First-principles data

[r2SCAN+rVV10] monoclinic Mo3S7 in C2, #5: crystal density = 4.38 g/cm³, E_compound − E_competing phases = 13 meV/atom, cohesive energy Ec = 4.83 eV per atom
[r2SCAN+rVV10] trigonal Si2Bi2Se in P3, #143: crystal density = 6.66 g/cm³, E_compound − E_competing phases = 69 meV/atom, cohesive energy Ec = 3.58 eV per atom, DOS at EF = 0.21 per eV per atom
[PBEsol] hexagonal Mo3C2H in P63/mmc, #194: crystal density = 8.97 g/cm³, E_compound − E_competing phases = 22 meV/atom, DOS at EF = 0.43 per eV per atom
[r2SCAN+rVV10] monoclinic Ge3As2Se3 in P21, #4: crystal density = 5.05 g/cm³, E_compound − E_competing phases = 57 meV/atom, cohesive energy Ec = 3.46 eV per atom
[r2SCAN] tetragonal Cu2NbO3 in P4/nmm, #129: crystal density = 6.88 g/cm³, E_compound − E_competing phases = 356 meV/atom, cohesive energy Ec = 5.25 eV per atom, DOS at EF = 0.08 per eV per atom
[r2SCAN+U] Ca2MnOsO6 in P21/c: crystal density = 6.15 g/cm³, E_compound − E_competing phases = -5 meV/atom
[r2SCAN] Ba2Ge2Bi in Fmmm: crystal density = 5.83 g/cm³, E_compound − E_competing phases = 96 meV/atom, cohesive energy Ec = 3.54 eV per atom, DOS at EF = 0.31 per eV per atom
[r2SCAN+rVV10] monoclinic YAlAs2 in P21/c, #14: crystal density = 4.62 g/cm³, E_compound − E_competing phases = 243 meV/atom, cohesive energy Ec = 4.53 eV per atom
[r2SCAN] Fe5B12N12S5 in C2/m: crystal density = 2.83 g/cm³, E_compound − E_competing phases = 20 meV/atom, cohesive energy Ec = 6.11 eV per atom
[r2SCAN] tetragonal Fe2Ni in I4/mmm, #139: crystal density = 8.24 g/cm³, E_compound − E_competing phases = 26 meV/atom, cohesive energy Ec = 4.71 eV per atom, DOS at EF = 0.66 per eV per atom
[r2SCAN] tetragonal BaLa5Ga3 in P4bm, #100: crystal density = 5.67 g/cm³, E_compound − E_competing phases = 41 meV/atom, cohesive energy Ec = 3.81 eV per atom, DOS at EF = 0.80 per eV per atom
[r2SCAN+rVV10] 2H-NbS2 in P63/mmc: crystal density = 4.45 g/cm³, E_compound − E_competing phases = -2 meV/atom [measured: density = 4.41 g/cm³ (hexagonal)]
[r2SCAN] orthorhombic Ti3CrC in Cmcm, #63: crystal density = 4.82 g/cm³, E_compound − E_competing phases = 133 meV/atom, cohesive energy Ec = 5.35 eV per atom, DOS at EF = 0.70 per eV per atom
[r2SCAN+rVV10] monoclinic H2Si6CO11 in Cm, #8: crystal density = 1.79 g/cm³, cohesive energy Ec = 6.16 eV per atom
[r2SCAN+rVV10] monoclinic Cs2CuGaI6 in Pm, #6: crystal density = 4.57 g/cm³, cohesive energy Ec = 2.71 eV per atom
[r2SCAN+rVV10] tetragonal Cu2TeS in P-4m2, #115: crystal density = 5.85 g/cm³, cohesive energy Ec = 3.64 eV per atom, DOS at EF = 0.55 per eV per atom